DFT results

monoclinic Nb6C5, compare: mixture | LDA | theoretical Kohn–Sham gap in the local-density approximation (LDA) 0.00 eV; vs experimental value: Nb6C5 (phase not stated): band gap = 0 eV (a metal, no gap)
orthorhombic Mg-Pd-Cu compound Mg3PdCu (Cmcm, no. 63), compare: mixture | LDA | theoretical Kohn–Sham gap in the local-density approximation (LDA) 0.00 eV
orthorhombic calcium rhodium antimonide (CaRhSb) (Pnma, no. 62), compare: mixture | LDA | theoretical Kohn–Sham gap in the local-density approximation (LDA) 0.00 eV
hexagonal V5P3N (P63/mcm, no. 193), compare: mixture | LDA | theoretical Kohn–Sham gap in the local-density approximation (LDA) 0.00 eV
monoclinic SrGa2Ge2O8 (C2/c, no. 15), compare: structure | LDA | theoretical Kohn–Sham gap in the local-density approximation (LDA) 3.32 eV